Calculated properties

ordered Li2Se0.25S0.75 (Pm-3m), neutral Li(Se), 48-atom simulation cell by GGA-PBE → average outward relaxation of the first-neighbor shell around the defect 0.142 Å, maximum host-atom displacement Δr_max 0.142 Å
Ti2NbN3 (I4/mmm), (001) surface, 12.9 Å film by GGA-PBEsol → workfunction 3.2 eV